Q: What does r2SCAN meta-GGA give for Mg3Ag7In2 [I4/mmm]?
A: The atomic volume is 18 Å^3/atom.

Task: estimate the r2SCAN+rVV10 result for GeO₆TeZn [P4₂nm, #102].
Answer: atomic volume 10 Å^3/atom

Task: estimate the r2SCAN+rVV10 result for Ag₂GeKNaS₄ [F222, #22].
Answer: atomic volume 23 Å^3/atom

Q: What does r2SCAN+rVV10 give for In₆Te₇ [P2₁/m, #11]?
A: The atomic volume is 31 Å^3/atom.